Simulation summary

Compound  System  Theory  Remark  Initial-state Zn 1s binding-energy shift (relative to its element's mean in the defect-free film) [eV]  Initial-state Zn 1s binding-energy shift (relative to the same atom without the defect) [eV]
a-InGaZnO4 (low density, 5.24 g/cc)  Zn atom (bonded to 4 O; to 5 O without the defect; 2.61 Å from the defect) at an O vacancy holding one H (charge -1; as H on metal; the missing O was bonded to 2 In and 2 Zn; nearest metals In at 1.5 Å, In at 2.1 Å, Zn at 2.5 Å, Zn at 2.6 Å and Ga at 3.9 Å)  r2SCAN  not checked against measurements; a learned potential made the glass; metals trap two of the electrons, and in HSE06 such forms are almost never as stable as charge +1; without the cell's charged background, about 0.2 eV higher per unit of positive charge; with the core hole its sign may differ  0.48  0.06